Simulation summary

Compound; Symmetry; Case; Functional; Remark; Result
K3CrH6; Fm-3m; (110) surface, 8.9 Å film; hybrid DFT (HSE06); -; calculated band gap 3.50 eV
BaSrGeAs2; P21; -; PET-OMAD-S (machine-learned potential); -; bulk modulus 37 GPa
SnGe8Si3; Pmm2; neutral V_Si (site 2 of 3), 24-site supercell, all Δμ = 0 relative to the elemental phases; hybrid DFT (HSE06); doubtful: it includes the strain energy of another functional's geometry; formation energy 3.29 eV
TiIn7As5Sb3; Cm; distant dopant pair; DFT (PBEsol); doubtful: the moment doesn't fit the electron count, so bands are partly filled on this k-mesh; "net spin moment of the cell 1.778 μB; largest spin moment on one atom 0.664 μB"
Mn2Pd6Ag; C2/m; -; PET-OMat-S (machine-learned potential); not the ground state; lowest optical phonon at the zone centre (negative if imaginary) 64.24 cm⁻¹
Co3Si; Fm-3m; neutral Si_Co (next to 4 Co and 4 Si), 32-atom cell, Co-rich growth conditions; r2SCAN-L; doubtful: it includes the strain energy of another functional's geometry; formation energy 2.71 eV
MnRhTe; F-43m; (110) surface plane, 10.7 Å slab; HSEsol; -; "density of states within about 0.2 eV of the Fermi level 0.361 states/eV per atom; spin polarisation near the Fermi level 56.02 %; largest spin moment on one atom 4.356 μB"
ScAu3; Pmmn; (100) surface, 7.2 Å film; HSE03; doubtful: it includes the strain energy of another functional's geometry; surface energy 1.06 J/m²
Pt2AgCu4; R3m; -; EAM (force field); -; bulk modulus 141 GPa
La2YP2; P4/mbm; -; DFT (PBEsol); -; formation energy -1.29 eV per atom
La2Pd4P3; I-4m2; (100) surface plane, 8.3 Å slab; mBEEF; -; density of states within about 0.2 eV of the Fermi level 0.506 states/eV per atom
boron monoselenide; R-3m; ultrathin sheet, 2-layer stack; HSE06+D3(BJ); -; "share of 589 nm light that the free film absorbs 0.000 %; share of 193 nm light that the free film absorbs 42.32 %"